DFT results

Within HSE06 ΔSCF on r2SCAN geometries, a vacancy of O next to interstitial H in monoclinic ZrO2 in P21/c (charge +1, on the O site with 3 Zr at 2.05 to 2.16 Å, atom: O with 4 Zr at 2.14 to 2.33 Å, 2.4 Å from the defect) (remark: such values missed their lab check; the H fills the vacancy) is found to have a core-level O 1s binding-energy shift (relative to the same site in the perfect crystal) of 0.41 eV and a core-level O 1s binding-energy shift (relative to the mean over O's sites in the perfect crystal) of 0.66 eV.